First-principles data

Ti3WC4 (R-3m, #166) | isotropic Eliashberg theory in PBEsol | isotropic Migdal–Eliashberg critical temperature: 4.3 K
L21 MgNi2Sn | isotropic Eliashberg theory in PBEsol | isotropic Migdal–Eliashberg critical temperature: 0.0 K
Ti2TaGe (P4/mmm, #123) | isotropic Eliashberg theory in PBEsol | isotropic Migdal–Eliashberg critical temperature: 0.8 K
rutile-type RuO2 | isotropic Eliashberg theory in PBEsol | isotropic Migdal–Eliashberg critical temperature: 21.8 K
Nb6CO2 (P-31m, #162) | isotropic Eliashberg theory in PBEsol | isotropic Migdal–Eliashberg critical temperature: 4.3 K
BaAlSn (P-6m2, #187) | isotropic Eliashberg theory in PBEsol | isotropic Migdal–Eliashberg critical temperature: 3.8 K
Zr3Te2 (I4/mmm) | isotropic Eliashberg theory in PBEsol | isotropic Migdal–Eliashberg critical temperature: 0.0 K
CsCl-type LiPb | isotropic Eliashberg theory in PBEsol | isotropic Migdal–Eliashberg critical temperature: 2.5 K
CaRh6P4 (P-6m2) | isotropic Eliashberg theory in PBEsol | isotropic Migdal–Eliashberg critical temperature: 2.2 K
NaAuBi (F-43m, #216) | isotropic Eliashberg theory in PBEsol | isotropic Migdal–Eliashberg critical temperature: 0.0 K
Sr2RhPtH6 (Fm-3m, #225) | isotropic Eliashberg theory in PBEsol | isotropic Migdal–Eliashberg critical temperature: 0.0 K
SrSn5 (Immm, #71) | isotropic Eliashberg theory in PBEsol | isotropic Migdal–Eliashberg critical temperature: 2.3 K
Cu2TlIn6Bi (P4mm, #99) | isotropic Eliashberg theory in r2SCAN | isotropic Migdal–Eliashberg critical temperature: 2.5 K
SrNiSb (I41md, #109) | isotropic Eliashberg theory in PBEsol | isotropic Migdal–Eliashberg critical temperature: 0.0 K
BaYTe2 (P63/mmc, #194) | isotropic Eliashberg theory in PBEsol | isotropic Migdal–Eliashberg critical temperature: 0.0 K
LuSi (Cmcm, #63) | isotropic Eliashberg theory in PBEsol | isotropic Migdal–Eliashberg critical temperature: 0.0 K
SrCaPd2H4 (P4/mmm) | isotropic Eliashberg theory in PBEsol | isotropic Migdal–Eliashberg critical temperature: 0.1 K
L10 AgAu (P4/mmm) | isotropic Eliashberg theory in PBEsol | isotropic Migdal–Eliashberg critical temperature: 0.0 K
BaGeSi (P3m1, #156) | isotropic Eliashberg theory in PBEsol | isotropic Migdal–Eliashberg critical temperature: 0.0 K
Ag4AlO2 (R-3m, #166) | isotropic Eliashberg theory in PBEsol | isotropic Migdal–Eliashberg critical temperature: 0.0 K
SrCuSn2Ge (I4mm, #107) | isotropic Eliashberg theory in PBEsol | isotropic Migdal–Eliashberg critical temperature: 0.0 K
LuGaI (P-3m1) | isotropic Eliashberg theory in PBEsol | isotropic Migdal–Eliashberg critical temperature: 0.0 K
MgPtAl2 (Cmcm, #63) | isotropic Eliashberg theory in PBEsol | isotropic Migdal–Eliashberg critical temperature: 0.0 K
PtSbSe (P213, #198) | isotropic Eliashberg theory in PBEsol | isotropic Migdal–Eliashberg critical temperature: 0.6 K